DFT results

* AuSnBi (space group Cm): HSE06 mean density of states in a window of roughly ±0.2 eV centred on EF 0.252 states/eV per atom, average Fermi velocity 8.314 10⁵ m/s
* C3Cl3N3 (space group C2/c), at 8 GPa: DD-r2SCANH calculated direct band gap 5.964 eV
* LaTiNi (space group Pnma): optB88-vdW mean density of states in a window of roughly ±0.4 eV centred on EF 1.147 states/eV per atom
* In4Ga3AlP8 (space group P-4m2): LDA (remark: doubtful: it includes the strain energy of another functional's geometry) enthalpy of formation -0.31 eV per atom
* MoAu2 (space group Cmcm): N12 volume per atom 16.6 Å³/atom
* C10H5Cl2NO2 (space group P-1), at 2 GPa: evGW0@r2SCAN calculated direct band gap 5.073 eV
* Ti2NbCu6Al3 (space group P4/mmm), -1.5% biaxial strain in the (001) plane: r²SCAN (remark: doubtful) volume per atom 13.5 Å³/atom
* ScGaBr6 (space group Fm-3m): PBEsol+SOC direction-averaged hole mass mh (harmonic mean) 1.021 mₑ
* NiAs-type MoN (space group P63/mmc), under +3.6% shear between [11-20] and [1-100]: r²SCAN avg. NN distance rNN 2.170 Å, shortest N–neighbor distance in the first coordination shell 2.170 Å, maximum distance from N to its first-shell neighbors 2.178 Å
* Ru4NbC3N2 (space group R-3m), in the Ti4NbC3N2 lattice: r²SCAN mean density of states in a window of roughly ±0.2 eV centred on EF 0.639 states/eV per atom
* HfTiS2Se2 (space group P-3m1), (0001)-plane biaxial strain: -1%: rev-vdW-DF2 calculated bandgap 0.00 eV
* La2ScInO6 (space group P21/c), at 3 GPa: evGW0@r2SCAN calculated direct band gap 5.935 eV